Calculated properties

| formula | space group | functional | result |
|---|---|---|---|
| rhombohedral CdGa4Sb4Se | R3m | r2SCAN+rVV10 | G 30.1 GPa; Young's modulus of elasticity 76.5 GPa; Poisson's ratio 0.27; density 5.59 g/cm^3; bulk modulus (K) 55.1 GPa; elastic anisotropy (universal index) 0.57 |
| triclinic C22H22CuN8O4 | P-1 | r2SCAN+rVV10 | opposite-spin valence band edge below the VBM 0.23 eV; onset of opposite-spin states above the bottom of the conduction band 0.67 eV |
| trigonal SrPtWO6 | P312 | r2SCAN meta-GGA | G 40.9 GPa; Young's modulus of elasticity 108 GPa; Poisson's ratio 0.33; density 7.34 g/cm^3; bulk modulus (K) 93.9 GPa; elastic anisotropy (universal index) 0.75 |
| orthorhombic YMoN2 | Pnma | r2SCAN meta-GGA | Bader volume averaged over Y sites 11.8 Å³; Bader volume averaged over Mo sites 12.8 Å³; Bader volume averaged over N sites 11.7 Å³ |